Computed values

Al4P3N [Pm-3m]
functional: r²SCAN
formation enthalpy: -0.25 eV per atom

Y2Ga2Se [No. 166]
functional: HSE
remark: doubtful: it includes the strain energy of another functional's geometry
formation enthalpy: -1.32 eV per atom

CaPd4Sn2 [No. 140]
functional: HSE
remark: doubtful: it includes the strain energy of another functional's geometry
formation enthalpy: -0.82 eV per atom

Ba2IrZnN [P4/mmm]
functional: GGA-PBEsol
remark: doubtful: two programs disagree under PBEsol
formation enthalpy: -0.45 eV per atom

Rb2Co2NiS4 [No. 69]
functional: r²SCAN
formation enthalpy: -0.84 eV per atom

TaWCo3 [No. 9]
functional: HSE
remark: doubtful: it includes the strain energy of another functional's geometry
formation enthalpy: 0.40 eV per atom

Au3Ag2In4 [No. 156]
functional: r²SCAN+D3(BJ)
remark: doubtful: it includes the strain energy of another functional's geometry
formation enthalpy: -0.16 eV per atom

Y3RuAu2 [P4/mmm]
functional: PET-OMat-S (machine-learned potential)
formation enthalpy: -0.72 eV per atom